the reaction Cu(hfac)(vtms)* → Cu(CF3C(O)CC(CF3)O)(vtms)* + H* on Al-terminated θ-CuAl2(001) precovered with 21.9 Cu per nm² (1.83 nm² cell, hfac: hexafluoroacetylacetonate, vtms: vinyltrimethylsilane, SiC5H12) was studied in RPBE//rev-vdW-DF2 (remark: the surface itself rearranges; the layer rearranges into a lower form than its reference; it may split as it lands; counts from the reactant's rearranged layer; the top may be too high, as its layer is in a higher form than the reactant's; the layer is metastable; the reactant is unbound in this method, so this means little), where its reaction barrier measured from the adsorbed reactant equals 1.75 eV.
Within rev-vdW-DF2, Nb substituting for W next to P substituting for Se in free-standing single-layer 2H-WSe2 (remark: depends on the cell's size; such values missed their lab check) is found to have a charge-state transition level (0/1-) referenced to the VBM of 0.46 eV, a charge-state transition level (0/1-) under the CBM of 1.14 eV and a position of the 0/-1 defect transition level relative to E_vac of -4.86 eV.